Simulation summary

Formula; Space group; System; Functional; Remark; Result
Ca2Pd2Si; Immm, #71; same cell size and shape as La2Pd2Si; r²SCAN; -; "Drude plasma energy (mean over directions) 4.545 eV; resistivity times mean free path, ρλ (mean over directions) 16.07 10⁻¹⁶ Ω m²"
Ti2IrSi3; P4/mmm, #123; -; GGA-PBEsol; -; "Drude plasma energy (mean over directions) 4.224 eV; Drude plasma energy (in the basal plane) 4.394 eV; Drude plasma energy (along c) 3.861 eV; resistivity times mean free path, ρλ (mean over directions) 12.94 10⁻¹⁶ Ω m²; resistivity times mean free path, ρλ (in the basal plane) 11.62 10⁻¹⁶ Ω m²; resistivity times mean free path, ρλ (along c) 16.76 10⁻¹⁶ Ω m²"
BaMg4La; F-43m, #216; -; GGA-PBEsol; -; "Drude plasma energy (mean over directions) 2.988 eV; resistivity times mean free path, ρλ (mean over directions) 19.87 10⁻¹⁶ Ω m²; Poisson's ratio (Hill average) 0.275; longitudinal speed of sound in a polycrystal 3.824 km/s; transverse speed of sound in a polycrystal 2.131 km/s; elastic Debye temperature 228.2 K"
KGeO3; P4mm, #99; same cell size and shape as KSnO3; GGA-PBEsol; -; "Drude plasma energy (mean over directions) 1.815 eV; Drude plasma energy (in the basal plane) 2.217 eV; Drude plasma energy (along c) 0.232 eV; resistivity times mean free path, ρλ (mean over directions) 24.20 10⁻¹⁶ Ω m²; resistivity times mean free path, ρλ (in the basal plane) 16.32 10⁻¹⁶ Ω m²; resistivity times mean free path, ρλ (along c) 695.2 10⁻¹⁶ Ω m²"
Zr2VAlN2; Imm2, #44; -; GGA-PBEsol; -; "Drude plasma energy (mean over directions) 3.190 eV; resistivity times mean free path, ρλ (mean over directions) 13.97 10⁻¹⁶ Ω m²"
TaRhCu4; F-43m, #216; -; r²SCAN; doubtful: two programs disagree under PBEsol; Drude plasma energy (mean over directions) 2.357 eV
GeSi2C2Sn; P3m1; +3.6% shear strain between [1-100] and [11-20]; r²SCAN; doubtful; Drude plasma energy (mean over directions) 2.508 eV
LaInC; P4/nmm, #129; same cell size and shape as LaInO; GGA-PBEsol; -; "Drude plasma energy (mean over directions) 4.922 eV; Drude plasma energy (in the basal plane) 5.826 eV; Drude plasma energy (along c) 2.190 eV; resistivity times mean free path, ρλ (mean over directions) 10.74 10⁻¹⁶ Ω m²; resistivity times mean free path, ρλ (in the basal plane) 7.943 10⁻¹⁶ Ω m²; resistivity times mean free path, ρλ (along c) 36.19 10⁻¹⁶ Ω m²"
InAlSb2; Cmmm, #65; -; r²SCAN; -; "Drude plasma energy (mean over directions) 6.794 eV; resistivity times mean free path, ρλ (mean over directions) 11.39 10⁻¹⁶ Ω m²"